| crystal | space group | functional | states at the Fermi level [per eV per atom] |
|---|---|---|---|
| YMgCu$_{2}$Si$_{2}$ | P$\bar{3}$m1 | r2SCAN meta-GGA | 0.35 |
| Ba3Pd2Al9 | Immm | r2SCAN meta-GGA | 0.39 |
| BaIr4Si4 | I4/m | r2SCAN meta-GGA | 0.37 |
| Ti$_{2}$In$_{2}$C | R$\bar{3}$m | r2SCAN meta-GGA | 0.41 |